Computed values

* Ba2IrAgZn6 (space group Fm-3m, No. 225): r2SCAN L* 72, color coordinate a* 3, colour coordinate b* -10, chroma C* 10